Task: estimate the AM05 result for cubic V1 W1 [Pm-3m] (remark: doubtful: it includes the strain energy of another functional's geometry).
Answer: enthalpy of mixing ΔH_mix with respect to pure Im-3m vanadium and Im-3m tungsten -78.27 meV/atom